1. La2Ni3ZnSn4 (No. 115): r2SCAN meta-GGA optical reflectivity R at 450 nm 44 %, optical reflectivity R at 550 nm 46 %, optical reflectivity R at 633 nm 46 %, optical reflectivity R at 650 nm 46 %
2. YRh5In4 (No. 123): r2SCAN meta-GGA optical reflectivity R at 450 nm 46 %, optical reflectivity R at 550 nm 47 %, optical reflectivity R at 633 nm 50 %, optical reflectivity R at 650 nm 50 %